DFT results

O4ScTa in I41md, tetragonal by PBEsol => density 6.795 g/cm³, average nearest-neighbor distance ⟨d_NN⟩ 1.982 angstrom, lattice parameter a 6.726 angstrom, cell length c 6.265 angstrom, mean interatomic distance between scandium and its 6 nearest neighbouring atoms 2.095 angstrom
Ge2O8SiSn in Pm, monoclinic by MACE-MPA-0 (machine-learned potential) => θ_D from the mean sound velocity 717.8 K
rocksalt NZr (001), 13.7 Å thick layer by r2SCAN => density of electronic states g(E) within roughly 0.2 eV on either side of the Fermi level 0.298 states/eV per atom
BInP2 in R3m, rhombohedral by PBE (remark: doubtful: the gap is so narrow that the bands may be crossed or inverted) => calculated E_gap 0.02 eV
Hf3TaSe7Te in P3m1, neutral Se vacancy (site 5 of 7), 36-atom cell by PBE => density of electronic states g(E) within roughly 0.4 eV on either side of the Fermi level 0.412 states/eV per atom
HfS8Sn3 in P-3m1, trigonal by rVV10 => volume per atom 23.5 Å³ per atom
Mg2CdO3 in Immm, (010) surface, 4.5 Å film by PBE0@PBE => valence band maximum below the vacuum level 6.64 eV
Li4Au2SiSn in R3m, neutral Sn vacancy, 32-atom cell by PBEsol => average nearest-neighbor outward relaxation at the defect site -0.139 angstrom, largest displacement magnitude among host-lattice atoms 0.781 angstrom
Ge3Si in P-4m2, tetragonal by PBEsol => density 4.601 g/cm³, average nearest-neighbor distance ⟨d_NN⟩ 2.425 angstrom, mean interatomic distance between silicon and its 4 nearest neighbouring atoms 2.415 angstrom, mean interatomic distance between germanium and its 4 nearest neighbouring atoms 2.440 angstrom
BLaNiP in P4/nmm, tetragonal by MACE-MPA-0 (machine-learned potential) => elastic stiffness c44 19.72 GPa
As5In6PbSr3 in P31m, trigonal, closely spaced dopants by PBEsol (remark: doubtful) => total magnetic moment per cell 0.194 Bohr magnetons, maximum local spin moment 0.020 Bohr magnetons, defect pairing energy (negative when pairing is favourable) -0.184 eV
NbSe4W in P-6m2, hexagonal, neutral vacancy on the Se sublattice (V_Se) (next to 3 W), 24-atom simulation cell, with respect to the elemental phases by rev-vdW-DF2 (remark: doubtful: it includes the strain energy of another functional's geometry) => formation energy 3.71 eV